AlPSnS in P3m1, trigonal
functional: HSE06+D3
volume: 25 Å³ per atom

Ti10PdPt in C2/m, monoclinic
functional: vdW-DF2
volume: 17 Å³ per atom